Crystal  System  Method  Remark  Stable charge state at the Si VBM [e]  Stable charge state at the Si CBM [e]
Si(001) covered by nitrided SiO₂  Si dangling bond (backed by three Si, a model of the Pb1 centre) near the interface, in the silicon, 0.6 Å away from interface 2  TASK  one site in one model; shallow levels aren't counted  0.00  -1